Calculated properties

| Crystal | Case | Method | Remark | q(EF = E_VBM), Si [e] | Charge state of lowest formation energy at the Si conduction band minimum [e] |
|---|---|---|---|---|---|
| Si-site Pt complexed with H in the vicinity of the Si(001)–SiO2 interface | depth in Si = 3.6 Å, relative to interface 1 | TASK | one site in one model; shallow levels aren't counted | 1 | -1 |